First-principles data

formula & symmetry & theory & computed maximum bandgap in the neighbourhood of the Fermi energy [eV] & computed gap between the highest occupied and lowest unoccupied levels [eV] \\
\hline
Al4Sb3As & P-43m & HSE06@PBE & 1.405 & 1.405 \\